DFT results

[r2SCAN+U] ordered spinel lithium ferrite: density ρ = 4.74 g/cm^3, E_hull (compound itself excluded from the hull) = -16 meV per atom [expt.: density 4.75 g/cm³ (ordered structure, x-ray)]
[r2SCAN+U] zinc manganese oxide ZnMnO2 [Pna21]: density ρ = 5.03 g/cm^3, E_hull (compound itself excluded from the hull) = 9 meV per atom
[PBEsol] zirconium rhenium nitride ZrReN2 [Pnma]: density ρ = 11.88 g/cm^3, E_hull (compound itself excluded from the hull) = 125 meV per atom, Fermi-level density of states = 0.37 per eV per atom
[PBEsol] intermetallic Ti4Cr2AlSn [P-4m2]: density ρ = 5.88 g/cm^3, E_hull (compound itself excluded from the hull) = 177 meV per atom, Fermi-level density of states = 0.56 per eV per atom
[r2SCAN+rVV10] HfZrSe2 [Pmma]: density ρ = 8.96 g/cm^3, E_hull (compound itself excluded from the hull) = 282 meV per atom, atomisation energy per atom = 5.72 eV/atom, Fermi-level density of states = 0.17 per eV per atom
[r2SCAN] barium molybdenum tin arsenide Ba2MoSnAs4 [Pnnm]: density ρ = 5.02 g/cm^3, E_hull (compound itself excluded from the hull) = 171 meV per atom, atomisation energy per atom = 3.72 eV/atom
[r2SCAN+U] CoZrRuO6 [P-31c]: density ρ = 5.97 g/cm^3, E_hull (compound itself excluded from the hull) = 57 meV per atom
[r2SCAN+rVV10] Na2TeO4 [Pbcn]: density ρ = 4.40 g/cm^3, E_hull (compound itself excluded from the hull) = -17 meV per atom, atomisation energy per atom = 3.91 eV/atom [expt.: density 4.28 g/cm³ (orthorhombic, measured density)]
[r2SCAN] Na2B6Se3 [R-3c]: density ρ = 3.25 g/cm^3, E_hull (compound itself excluded from the hull) = 105 meV per atom, atomisation energy per atom = 4.65 eV/atom
[r2SCAN] Ag2Zn [P-3m1], no spin: density ρ = 9.56 g/cm^3, atomisation energy per atom = 2.41 eV/atom, Fermi-level density of states = 0.236 per eV per atom
[r2SCAN] Sr3Y2Si3 [Pc]: density ρ = 3.59 g/cm^3, E_hull (compound itself excluded from the hull) = 35 meV per atom, atomisation energy per atom = 4.04 eV/atom, Fermi-level density of states = 0.36 per eV per atom
[r2SCAN+rVV10] manganese nitride Mn3N4 [P-3m1]: density ρ = 4.94 g/cm^3, E_hull (compound itself excluded from the hull) = 267 meV per atom, atomisation energy per atom = 4.53 eV/atom, Fermi-level density of states = 0.33 per eV per atom
[r2SCAN+U] beta-chromium phosphate: density ρ = 3.93 g/cm^3, E_hull (compound itself excluded from the hull) = -36 meV per atom
[r2SCAN+U] copper nickel oxide Cu3NiO5 [P-1]: density ρ = 5.70 g/cm^3
[r2SCAN+U] iron(II,III) oxide (Fe3O4) [P21/m]: density ρ = 5.02 g/cm^3 [expt.: Fe3O4 (cubic, Fd-3m): density 5180 kg/m³ (293 K)]
[r2SCAN] KBaNbMoO6 [I4122]: density ρ = 5.86 g/cm^3, E_hull (compound itself excluded from the hull) = 2 meV per atom, atomisation energy per atom = 5.92 eV/atom, Fermi-level density of states = 0.11 per eV per atom
[r2SCAN] TiNbCrMnNi [Pm]: density ρ = 7.36 g/cm^3, E_hull (compound itself excluded from the hull) = 74 meV per atom, atomisation energy per atom = 4.60 eV/atom, Fermi-level density of states = 0.52 per eV per atom
[r2SCAN+rVV10] indium tin oxide In2SnO4 [Pc]: density ρ = 6.57 g/cm^3, E_hull (compound itself excluded from the hull) = 44 meV per atom, atomisation energy per atom = 4.62 eV/atom
[r2SCAN+U] copper metaborate (CuB2O4) [P42/mcm]: density ρ = 4.36 g/cm^3 [expt.: CuB2O4 (tetragonal, I-42d): density 3.859 g/cm³]
[r2SCAN] Ni4GaAl2 [I4/mmm]: density ρ = 7.34 g/cm^3, E_hull (compound itself excluded from the hull) = 48 meV per atom, atomisation energy per atom = 4.58 eV/atom, Fermi-level density of states = 0.44 per eV per atom
[r2SCAN+U] FeMoO3 [C2/m]: density ρ = 5.43 g/cm^3
[r2SCAN+U+rVV10] palladium titanium oxide PdTiO2 [Pmma]: density ρ = 6.24 g/cm^3, E_hull (compound itself excluded from the hull) = 116 meV per atom, Fermi-level density of states = 0.34 per eV per atom
[r2SCAN] intermetallic LuPtIn [P-62m]: density ρ = 12.93 g/cm^3, E_hull (compound itself excluded from the hull) = -59 meV per atom, atomisation energy per atom = 5.22 eV/atom, Fermi-level density of states = 0.67 per eV per atom
[r2SCAN] zirconium titanium nickel arsenide ZrTi2Ni3As [P4/nmm]: density ρ = 7.32 g/cm^3, E_hull (compound itself excluded from the hull) = 158 meV per atom, atomisation energy per atom = 5.14 eV/atom, Fermi-level density of states = 0.76 per eV per atom
[r2SCAN] barium carbonate (BaCO3) [R-3c]: density ρ = 3.84 g/cm^3, E_hull (compound itself excluded from the hull) = 75 meV per atom, atomisation energy per atom = 6.01 eV/atom [expt.: BaCO3 (Pnma): density 4.3 g/cm³ (synthetic)]
[r2SCAN+rVV10] zinc aluminum antimonide Zn3AlSb3 [P-4m2]: density ρ = 5.39 g/cm^3, E_hull (compound itself excluded from the hull) = 50 meV per atom, atomisation energy per atom = 2.50 eV/atom, Fermi-level density of states = 0.01 per eV per atom
[r2SCAN] barium bismuth tin oxide Ba3BiSnO4 [Aem2]: density ρ = 6.82 g/cm^3, E_hull (compound itself excluded from the hull) = 66 meV per atom, atomisation energy per atom = 4.78 eV/atom, Fermi-level density of states = 0.12 per eV per atom
[r2SCAN] barium palladium oxide BaPdO2 [Pnma]: density ρ = 6.08 g/cm^3, E_hull (compound itself excluded from the hull) = -16 meV per atom, atomisation energy per atom = 4.77 eV/atom
[r2SCAN] Ti4MoC3N2 [P63/mmc]: density ρ = 5.92 g/cm^3, E_hull (compound itself excluded from the hull) = 13 meV per atom, atomisation energy per atom = 6.91 eV/atom, Fermi-level density of states = 0.30 per eV per atom
[r2SCAN] intermetallic Ti2Zn5Sn [P4/mmm]: density ρ = 7.23 g/cm^3, atomisation energy per atom = 2.75 eV/atom, Fermi-level density of states = 0.396 per eV per atom
[r2SCAN] calcium lanthanum platinum oxide CaLa2PtO6 [P21/m], treated as non-magnetic: density ρ = 6.88 g/cm^3, atomisation energy per atom = 6.00 eV/atom
[r2SCAN+U+rVV10] Bi2Co2O5 [Pc]: density ρ = 8.02 g/cm^3, E_hull (compound itself excluded from the hull) = 135 meV per atom